Calculated properties

| crystal | system | theory | remark | ¹⁷O quadrupole coupling C_Q (eQV_zz/h) [MHz] | quadrupole asymmetry parameter η |
|---|---|---|---|---|---|
| amorphous InGaZnO4 of low density (5.53 g/cm³) | O atom (bonded to 2 In and 1 Zn; 3.13 Å from the defect) at interstitial H (charge -1; as H on metal; nearest metals Zn at 1.8 Å, In at 1.9 Å, Zn at 2.5 Å, Ga at 2.8 Å and In at 3.1 Å) | DFT (r2SCAN) | such values missed their lab check; a learned potential made the glass; usually not the lowest form at this charge | 4.82 | 0.56 |